First-principles data

Ir(111) with adsorbed IrF4 / rev-vdW-DF2 / shortest bond from adsorbate Ir to surface Ir: 2.62 Å / shortest bond from adsorbate F to surface Ir: 2.21 Å / longest Ir-F bond length within the adsorbate: 2.01 Å